We ran r2SCAN+rVV10 on polar orthorhombic (Pca21) ZrO2 with La on 6.25% of the cation sites and compensating vacancies on 1.56% of the O sites ((001) film at -3% biaxial strain, one quasi-random Zr30La2O63 cell, uniform polarization reversal with oxygen crossing the cation planes, through Pbcm) (remark: not checked against measurements) and found that its switching barrier is 94.9 meV per formula unit, its energy of the reversed state relative to the start, with the dopants left in place is 6.7 meV per formula unit and its spontaneous polarization (half the charge switched along c) is 61.9 μC/cm².
When extra O atom at an interstitial site near the amorphous ZrO2/amorphous Al2O3 interface (1.5 Å into the amorphous Al2O3 from interface 1, bonded to 1 Al + 3 Zr at charge +2, bonded to 3 Al + 1 Zr at charge -2, Fermi level at the VBM of amorphous ZrO2, against O2 molecules) is calculated with HISS (remark: one site in one model; not checked against measurements), the formation energy (charge 0) is 0.44 eV.
When WC in P-6m2 (WC-type structure, in tension along [10-11], other stresses relaxed) is calculated with DFT (PBEsol) (remark: the same calculation in r2SCAN missed its lab check), the ideal tensile strength (first peak of the true stress) is 49.6 GPa.
We ran DD-r2SCAN on manganese replacing silicon (Mn_Si) in zinc-blende silicon carbide (total spin moment of 4 μB in the -1 charge state and 5 μB in the -2 charge state) and found that its mass-weighted displacement ΔQ between the charge states (-1/-2) is 0.77 amu^½ Å and its largest displacement of an atom between the charge states (-1/-2) is 0.07 Å.
When gaseous TaO2Cl (name: chlorodioxotantalum) is calculated with binary-encounter-Bethe (BEB) theory on G0W0 levels//ωB97X-D3(BJ) (remark: not checked against measurements), the total electron-impact ionization cross section at 100 eV is 10.9 Å², the total electron-impact ionization cross section at 200 eV is 8.95 Å², the total electron-impact ionization cross section at 500 eV is 5.41 Å² and the total electron-impact ionization cross section at 1000 eV is 3.32 Å².
We ran DFT (r2SCAN) on Cr at the (21-31) twin boundary in hcp Ru (solute on the Ru site 1.4 Å away from the interface plane, boundary area of 0.93 nm² per solute atom) (remark: this method missed its lab check) and found that its segregation energy from a substitutional site in bulk Ru (negative if bound) is -0.13 eV.
When fluorine incorporated in place of oxygen in an amorphous oxide of In, Ga and Zn in the atomic ratio 2:1:1 (original O-site coordination: 1 Ga + 2 In at 1.87, 2.10 and 2.25 Å, respectively) is calculated with DFT (r2SCAN) (remark: a learned potential made the glass; not checked against measurements; one site in one model), the Fermi level, counted upwards from the conduction band minimum, at which the ion takes two electrons and parts into a neutral O vacancy and a distant ion (charge +1) is 0.93 eV.
We ran ωB97X-D3(BJ) on the transition state of the gas-phase ligand exchange Al(CH3CH(CH3)O)(CH3)2 + SiCl(CH3)3 → Al(CH3)2Cl + Si(CH3)3(OCH(CH3)2) (singlet reaction channel) and found that its magnitude of the imaginary frequency is 90 cm-1 and its total Hirshfeld charge on the first reactant's atoms is -0.07 e.
When the gas-phase oxygen transfer IrCp + N2O → IrOCp + N2 is calculated with ωB97X-D3(BJ), the activation entropy at 298 K and 1 bar (from separated reactants, triplet path) is -160.9 J/(mol K) and the zero-point contribution to the activation enthalpy (from separated reactants, triplet path) is -3.5 kJ/mol.
When carbon replacing nitrogen neighboring zirconium replacing aluminum (C_N–Zr_Al) in wurtzite aluminum nitride (charge -1, spin 1/2, about Cs symmetry, nucleus: C with 3 Al at 1.89 to 1.91 Å and 1 Zr at 2.14 Å, part of the defect, 2.14 Å from the atom with the most spin) is calculated with PBEsol on HSE06 geometries (remark: rough, as it's sensitive to the k-mesh), the isotropic ¹³C hyperfine coupling a is -2.36 MHz and the axial ¹³C hyperfine coupling b (A∥ = a + 2b) is 1.51 MHz.
We ran HISS on interstitial H near the interface of orthorhombic HfO2(100) on amorphous SiO2 (3.5 Å into the orthorhombic HfO2 from interface 1, bonded to 1 O at charge +1, bonded to 3 Hf at charge -1) (remark: one site in one model; the H stays a proton, with its electrons on the stack's own atoms; the same calculation in HSE06 missed its lab check) and found that its effective correlation energy U (charge 0) is -3.27 eV.
When interstitial H near the interface of pseudomorphic Al0.5Ga0.5N on GaN(0001) (2.7 Å into the GaN from interface 1, the Ga face, (0001), of GaN against Al0.5Ga0.5N, bonded to 1 N at charge +1, bonded to 3 Ga at charge -1) is calculated with hybrid DFT (HSE06) (remark: one site in one model; a metastable level; this method missed its lab check), the transition level above valence band of GaN (0/-1) is 2.02 eV, the transition level below conduction band of GaN (0/-1) is 1.19 eV, the transition level above valence band of Al0.5Ga0.5N (0/-1) is 2.43 eV and the transition level below conduction band of Al0.5Ga0.5N (0/-1) is 1.72 eV.
We ran LAK on r2SCAN geometries on an In atom (bonded to 6 O; 3.43 Å from the defect) at interstitial H (charge +1; as a hydroxyl; nearest metals In at 2.5 Å, Ga at 2.5 Å, In at 2.6 Å, In at 2.7 Å and Zn at 2.8 Å) in amorphous In-Ga-Zn oxide (In:Ga:Zn = 3:1:2) (remark: such values missed their lab check, which had only other elements; a learned potential made the glass) and found that its quadrupole coupling C_Q of ¹¹⁵In is 112 MHz.
We ran ωB97M-V//ωB97X-D3(BJ) on the gas-phase dissociation SeCl(OSiMe3)⁺ → Se(OSiMe3) + Cl⁺ (remark: not checked against measurements) and found that its dissociation energy at 0 K is 7.44 eV.
We ran r2SCAN+rVV10 on the reaction Si-C + HBr → Si-Br + H-C of one molecule with one Si-C bond in a-SiC:H with 42 at.% H (modeled as Si40C44H60) (at one 1.88 Å bond picked as typical, with the attacked Si bonded to 3 C and 1 Si, and the leaving C to 2 H and 2 Si at angles of 101°, 113° and 116° to the bond) (remark: this method missed its lab check on reaction energies; the glass is a bond-switching model) and found that its reaction energy (from the free gas and the empty glass, negative if favourable) is 0.28 eV.
We ran r2SCAN on r2SCAN+rVV10 geometries on a surface O atom (bonded to H and Hf, and to Zr of the adsorbate; accepting an H bond from O, donating an H bond to O; 0.2 Å below the adsorbate-free surface's top heavy atom) beside reacted Zr(NMe2)4 (turned into C8H26N4Zr (with H2 from the slab, on O)) on hydroxylated m-HfO2(-111) surface with terminal OH, bridging OH and H2O coverages of 2.3, 2.3 and 2.3 nm⁻² (adsorbate coverage of 0.76 per nm²) (remark: other products may be lower) and found that its Bader charge of O (ground state) is -1.36 e and its Bader charge of O (with the core hole, counting its charge) is -0.82 e.